Task: estimate the r2SCAN result for LiTa6C6F2 (P-4m2).
Answer: modulus of rigidity 126 GPa and Young's modulus (Y) 315 GPa